| Compound | Symmetry | Functional | ΔH<sub>f</sub> [eV/atom] |
|---|---|---|---|
| ErMo<sub>15</sub>C<sub>8</sub> | P1 | r2SCAN | -0.1 |
| Ag<sub>32</sub>Cu<sub>15</sub>Ge<sub>2</sub>O<sub>4</sub>(PO<sub>4</sub>)<sub>15</sub> | P1 | r2SCAN | -1.2 |